According to HSE, Sn_Si in monoclinic Bi₂Si₂O₇ [C2/m] (substituted fraction x = 1/6) has a calculated widest gap near the Fermi level of 3.269 eV and a calculated gap between filled and empty levels of 3.269 eV.
At the r2SCAN+rVV10 level, orthorhombic Nb₂Tl₅S₄Cl₉ [Immm] shows a calculated widest gap near the Fermi level of 1.663 eV and a calculated gap between filled and empty levels of 1.663 eV.
At the GGA-PBEsol level, S substituting for Se in Au3VSe4 [P-43m] (1 in 16) shows a calculated widest gap near the Fermi level of 0.504 eV and a calculated gap between filled and empty levels of 0.504 eV.
At the r²SCAN level, trigonal Mg₃Zn₃S₄Te₂ [P3m1] shows a calculated widest gap near the Fermi level of 0.655 eV and a calculated gap between filled and empty levels of 0.655 eV.
At the HSE level, cubic Fr₂NaTlF₆ [Fm3̄m] shows a calculated widest gap near the Fermi level of 5.519 eV and a calculated gap between filled and empty levels of 5.519 eV.
At the GGA-PBEsol level, Si_Ge in monoclinic La₂NiGeO₆ [C2/m] (substituted fraction x = 1/4) (remark: not the ground state) shows a calculated widest gap near the Fermi level of 0.702 eV and a calculated gap between filled and empty levels of 0.702 eV.
According to HSE, P substituting for Se in CuIn5S4Se4 [P-42m] (1 in 8) has a calculated widest gap near the Fermi level of 1.449 eV and a calculated gap between filled and empty levels of 0.000 eV. As measured, CuIn5S4Se4 (phase not stated) has a band gap of 1.3 eV (film, spray-pyrolysed).
According to DD-PBE0, neutral Kᵢ in tetragonal K₂NaMnCl₆ [I4/m] (periodic cell with 30 atoms) has a calculated widest gap near the Fermi level of 1.495 eV, a calculated gap between filled and empty levels of 0.595 eV, a net spin moment of the cell of 13 μB and a largest spin moment on one atom of 4.491 μB.